Within r²SCAN+rVV10, the band of the bend of CH bonded to two C and Hf (mixed with the C-C stretch of CH bonded to two C and Hf; the 3rd highest in wavenumber of 7 such; 3 modes per cell) at the reacting site after the step O-H* + Hf(MeCp)2Me(OMe) → O-Hf(MeCp)Me(OMe)* + MeCpH on alpha-cristobalite SiO<sub>2</sub> (101) surface carrying 4.9 × 10¹⁴ single silanols/cm² (1.6 nm² cell) (remark: such values missed their lab check in r2SCAN+rVV10; the product may have lower forms) is found to have an intensity-weighted mean harmonic frequency of 1074 cm-1.
Within r²SCAN, a complex of Si at the Hf position and an O interstitial (Si<sub>Hf</sub>–O<sub>i</sub>) in ordered Hf<sub>0.5</sub>Zr<sub>0.5</sub>O<sub>2</sub> (space group Pc, no. 7) (polar orthorhombic phase, Hf and Zr in alternate (001) planes, charge -2, at a 3-fold site of O, C1 symmetry, local vibrational mode: the 2nd highest of 3 found about its light atoms, mainly a stretch of O-Si) (remark: its lab check passed, but had no case like this; may lie within the host's longitudinal optical band) is found to have a harmonic vibrational wavenumber of 829 cm-1, a harmonic frequency ω with the defect oxygen atom labeled as ¹⁸O instead of ¹⁶O of 826 cm-1, a harmonic LVM frequency ω with ³⁰Si instead of ²⁸Si as the defect Si atom of 822 cm-1 and an ω<sub>harm</sub> (¹⁶O→¹⁸O, one O at 1.67 Å from defect Si) of 816 cm-1.
Within r²SCAN+rVV10, the band of the antisymmetric deformation of CH3 bonded to Al (10 modes per cell) at the reacting site after the step O-SiMe3* + Al2Me6 → O-Al2Me5* + SiMe4 (earlier: SiMe3(NMe2) binds at O-H and loses NMe2 as HNMe2) on hydroxylated α-Al2O3(0001), with 15.3 bridging OH per nm² (1.4 nm² cell) (remark: such values missed their lab check in r2SCAN+rVV10; the product may have lower forms) is found to have an intensity-weighted mean harmonic frequency of 1456 cm-1 and a harmonic wavenumber with deuterium substituted for hydrogen of 1052 cm-1.
Within rev-vdW-DF2, the band of the Hf-F stretch of F bonded to Hf and Mo (mixed with the Mo-F stretch of F bonded to Hf and Mo; the 2nd highest in wavenumber of 3 such; one mode per cell) at the reacting site after the step MoF6 → MoF5* + F* on pristine m-HfO<sub>2</sub>(-111) surface (1.3 nm² cell) (remark: such values missed their lab check in r2SCAN+rVV10; other bonds also changed, which the equation doesn't show; the product may have lower forms) is found to have an ω<sub>harm</sub> of 446 cm-1.